First-principles data

Task: estimate the hybrid DFT (HSE06) result for a near-interface N vacancy with incorporated H in the Si₃N₄/Si(001) stack (z = 3.7 Å into amorphous Si₃N₄, with z = 0 at interface 1) (remark: one site in one model; not checked against measurements).
Answer: H binding energy (positive if bound) relative to interstitial H 4.3 Å into amorphous Si₃N₄, Fermi level at the VBM of Si -0.38 eV, H dissociation energy to an interstitial site 4.3 Å into a-Si₃N₄, EF at the silicon midgap (positive if bound) 0.75 eV and Eb,H (positive if bound) w.r.t. interstitial H 4.3 Å into amorphous Si₃N₄ at EF = EC(Si) 0.97 eV